[HSE06 on r²SCAN geometries] amorphous Ga-Zn oxide (Ga:Zn = 1:2), Zn atom (bonded to 4 O; 3.61 Å from the defect) at an O vacancy holding one H (charge +1; as H on metal; the missing O was bonded to 1 Ga and 3 Zn; nearest metals Ga at 1.9 Å, Zn at 2.0 Å, Zn at 2.5 Å, Zn at 2.6 Å and Zn at 3.5 Å) (remark: such values missed their lab check; a learned potential made the glass): quadrupole coupling C_Q of ⁶⁷Zn = -21.7 MHz
[r2SCAN meta-GGA] non-crystalline In–Ga–Zn oxide with [In]:[Ga]:[Zn] = 1:3:6, Zn atom (bonded to 5 O; 3.20 Å from the defect) at interstitial H (charge -1; as H on metal; nearest metals Zn at 1.7 Å, Ga at 1.9 Å, Ga at 2.8 Å, In at 2.8 Å and Zn at 2.9 Å) (remark: such values missed their lab check; a learned potential made the glass; usually not the lowest form at this charge): quadrupole coupling C_Q of ⁶⁷Zn = -11.7 MHz, field-gradient asymmetry η = 0.27
[LAK on r²SCAN geometries] amorphous indium-zinc oxide (1:2 In:Zn), Zn atom (bonded to 5 O; to 4 O without the defect; 3.45 Å from the defect) at an O vacancy holding one H (charge -1; as H on metal; the missing O was bonded to 2 In and 2 Zn; nearest metals In at 1.9 Å, Zn at 2.1 Å, Zn at 2.1 Å, In at 2.2 Å and Zn at 3.5 Å) (remark: such values missed their lab check; a learned potential made the glass; it may ionize in a larger cell; metals trap two of the electrons, and in HSE06 such forms are almost never as stable as charge +1): quadrupole coupling C_Q of ⁶⁷Zn = -18.1 MHz
[HSE06 on r²SCAN geometries] amorphous indium-zinc oxide (2:1 In:Zn), Zn atom (bonded to 4 O; 2.61 Å from the defect) at interstitial H (charge -1; as a hydroxyl; nearest metals In at 2.4 Å, In at 2.5 Å, Zn at 2.6 Å, In at 2.7 Å and In at 2.8 Å) (remark: such values missed their lab check; a learned potential made the glass; it may ionize in a larger cell; metals trap two of the electrons, and in HSE06 such forms are almost never as stable as charge +1; includes a lasting rearrangement of the glass): quadrupole coupling C_Q of ⁶⁷Zn = 26.3 MHz
[LAK on r²SCAN geometries] non-crystalline In–Ga–Zn oxide with [In]:[Ga]:[Zn] = 3:1:1, Zn atom (bonded to 4 O and 1 H; to 5 O without the defect; 1.79 Å from the defect) at an O vacancy holding one H (charge +1; as H on metal; the missing O was bonded to 2 In and 2 Zn; nearest metals Zn at 1.7 Å, Zn at 1.8 Å, In at 2.5 Å, In at 2.7 Å and Zn at 3.6 Å) (remark: such values missed their lab check; a learned potential made the glass): quadrupole coupling C_Q of ⁶⁷Zn = 18.6 MHz
[r2SCAN meta-GGA] amorphous indium-zinc oxide (1:5 In:Zn), Zn atom (bonded to 3 O; 3.77 Å from the defect) at an O vacancy holding one H (charge +1; as H on metal; the missing O was bonded to 4 Zn; nearest metals Zn at 1.9 Å, Zn at 2.0 Å, Zn at 2.1 Å, Zn at 2.1 Å and Zn at 3.5 Å) (remark: such values missed their lab check; a learned potential made the glass): quadrupole coupling C_Q of ⁶⁷Zn = 51.1 MHz, field-gradient asymmetry η = 0.44
[HSE06 on r²SCAN geometries] non-crystalline In–Ga–Zn oxide with [In]:[Ga]:[Zn] = 2:1:2, Zn atom (bonded to 4 O; 3.94 Å from the defect) at an O vacancy with one H 2.2 Å away (charge -1; as H on metal; the missing O was bonded to 3 In and 1 Ga; the metals nearest to the vacant site are Ga at 1.6 Å, In at 2.2 Å, In at 2.5 Å, In at 2.5 Å and Ga at 3.4 Å) (remark: such values missed their lab check; a learned potential made the glass; it may ionize in a larger cell; metals trap two of the electrons, and in HSE06 such forms are almost never as stable as charge +1): quadrupole coupling C_Q of ⁶⁷Zn = -24.7 MHz
[HSE06 on r²SCAN geometries] amorphous gallium-zinc oxide (1:5 Ga:Zn), Zn atom (bonded to 4 O; 3.55 Å from the defect) at an O vacancy (charge 0; the missing O was bonded to 4 Zn; nearest metals Zn at 1.5 Å, Zn at 1.8 Å, Zn at 1.9 Å, Zn at 2.5 Å and Zn at 3.3 Å) (remark: such values missed their lab check; a learned potential made the glass): quadrupole coupling C_Q of ⁶⁷Zn = 16.8 MHz
[HSE06 on r²SCAN geometries] InGaZnO4 (amorphous), Zn atom (bonded to 4 O; 3.27 Å from the defect) at an O vacancy with one H 2.2 Å away (charge -1; as H on metal; the missing O was bonded to 1 Ga and 2 Zn; the metals nearest to the vacant site are Zn at 1.6 Å, Ga at 1.7 Å, Zn at 1.7 Å, Zn at 2.7 Å and Zn at 3.3 Å) (remark: such values missed their lab check; a learned potential made the glass; it may ionize in a larger cell; metals trap two of the electrons, and in HSE06 such forms are almost never as stable as charge +1; the sign means little, as η is near 1): quadrupole coupling C_Q of ⁶⁷Zn = 12.6 MHz
[HSE06 on r²SCAN geometries] non-crystalline In–Ga–Zn oxide with [In]:[Ga]:[Zn] = 2:1:3, Zn atom (bonded to 4 O; 3.10 Å from the defect) at interstitial H (charge +1; as a hydroxyl; nearest metals Ga at 2.5 Å, In at 2.5 Å, Ga at 2.8 Å, Zn at 2.9 Å and In at 2.9 Å) (remark: such values missed their lab check; a learned potential made the glass): quadrupole coupling C_Q of ⁶⁷Zn = 12.5 MHz
[r2SCAN meta-GGA] amorphous Ga-Zn oxide (Ga:Zn = 1:1), Zn atom (bonded to 4 O; 3.78 Å from the defect) at interstitial H (charge -1; as H on metal; nearest metals Zn at 1.6 Å, Zn at 1.8 Å, Ga at 3.1 Å, Ga at 3.2 Å and Zn at 3.3 Å) (remark: such values missed their lab check; a learned potential made the glass; usually not the lowest form at this charge): quadrupole coupling C_Q of ⁶⁷Zn = -9.9 MHz, field-gradient asymmetry η = 0.73
[r2SCAN meta-GGA] non-crystalline In–Ga–Zn oxide with [In]:[Ga]:[Zn] = 1:2:1, Zn atom (bonded to 4 O; 4.00 Å from the defect) at an O vacancy holding one H (charge -1; as H on metal; the missing O was bonded to 2 In and 1 Ga; nearest metals Zn at 1.6 Å, Ga at 1.7 Å, In at 2.3 Å, In at 2.5 Å and In at 3.7 Å) (remark: such values missed their lab check; a learned potential made the glass; metals trap two of the electrons, and in HSE06 such forms are almost never as stable as charge +1): quadrupole coupling C_Q of ⁶⁷Zn = 11.4 MHz, field-gradient asymmetry η = 0.24